crystal, space group, system, theory, remark, result
"amorphous multicomponent oxide with In, Ga and Zn cations in a mole ratio of 3:1:2", -, "O atom (bonded to 2 In, 1 Ga and 2 Zn; to 2 In, 1 Ga and 1 Zn without the defect; 2.86 Å from the defect) at interstitial H (charge -1; as H on metal; nearest metals Ga at 1.6 Å, Zn at 2.1 Å, In at 3.1 Å, Zn at 3.2 Å and In at 3.3 Å)", r2SCAN meta-GGA, such values missed their lab check; a learned potential made the glass; usually not the lowest form at this charge; includes a lasting rearrangement of the glass, ¹⁷O NMR quadrupolar coupling parameter C_Q -3.70 MHz; asymmetry parameter of the nuclear quadrupole interaction 0.57
amorphous Ga2O3 (a-Ga2O3), -, "Ga atom (bonded to 4 O; 3.82 Å from the defect) at interstitial H (charge -1; as a hydroxyl; nearest metals Ga at 2.4 Å, Ga at 2.4 Å, Ga at 2.8 Å, Ga at 3.0 Å and Ga at 3.3 Å)", r2SCAN meta-GGA, "such values missed their lab check; a learned potential made the glass; metals trap two of the electrons, and in HSE06 such forms are almost never as stable as charge +1; includes a lasting rearrangement of the glass", NQCC C_Q for Ga-71 -21.1 MHz; asymmetry parameter of the nuclear quadrupole interaction 0.22
Σ41 (443)[1-10] symmetric tilt grain boundary in fcc Al, -, -, RPBE, the same calculation in r2SCAN missed its lab check, EGB 0.375 J m-2
diamond cubic Si, Fd-3m, "Co on Si's site, neutral, 1 unpaired electron", PBEsol (partly with r²SCAN force constants) + T-matrix and Boltzmann transport, "the same calculation in r2SCAN missed its lab check; leaves out scattering by the defect's spin or reorientation; rough, as its electronic state depends on the k-points", "threshold defect concentration (10% decrease in lattice thermal conductivity κ_lat, 300 K) 8.6e+17 per cm³; threshold defect concentration (50% decrease in lattice thermal conductivity κ_lat, 300 K) 2.9e+19 per cm³"
one Al interstitial in phosphorus-doped silica glass with one P per eight Si, -, "defect charge 0, energetically preferred site of each cell, arithmetic mean over cells", DD-PBE0 on r²SCAN geometries, not checked against measurements; the glass is a bond-switching model; charge or spin leaves the guest in some cells, E_sol (ref. free Al atom) -4.76 eV
the reaction NH3* + F* → NH2* + HF* on Si-terminated tetragonal MoSi2(112), -, -, r²SCAN+rVV10//rev-vdW-DF2, the same calculation in rev-vdW-DF2 missed its lab check; the top lies below the separated reactants or products, activation energy Ea (reference: reactants adsorbed separately) 1.28 eV
TiN(100) (clean surface), -, "reaction MoO2Br2 → MoO2Br* + Br* at a full inhibitor layer of acetylacetone (enol) (bound by Hacac → C5H7O2* + ½ H2; 3.4 per nm²), 1.78 nm² supercell, gas pressure 10 Pa", transition-state theory on rev-vdW-DF2//r²SCAN+rVV10, "not checked against measurements; from a constrained structure, not a true saddle; its electronic state is in doubt; the adsorbed precursor is ionized, so this holds only at about one per cell; the product can fall back, so it assumes a further step that takes 1 s; with estimated vibrations", "log10 of the site-normalized net reaction rate in s⁻¹ at 250 °C, with competing channels neglected -11.7; log10 of the site-normalized net reaction rate in s⁻¹ at 400 °C, with competing channels neglected -12.2; log10 of the site-normalized net reaction rate in s⁻¹ at 550 °C, with competing channels neglected -12.6"
aqueous [Sb(OH)3], -, "trigonal pyramidal, singlet", ωB97M-V/SMD//B3LYP-D4 with no outer waters, -, highest occupied molecular orbital (HOMO) energy -9.893 eV; orbital energy of the possibly diffuse LUMO 0.822 eV; solvation free energy (continuum model) -112.7 kJ mol⁻¹; total dipole μ_tot 8.41 D